DFT results

compound & space group & functional & E$_{g}$^dir (evGW₀) [eV] \\
\hline
Ba$_{6}$Ga$_{10}$Al$_{2}$O$_{23}$(O$_{2}$) & C2 & evGW0 from r2SCAN & 6.31 \\
lanthanum tantalate (LaTaO$_{4}$) & P2/c & evGW0 from r2SCAN & 6.94 \\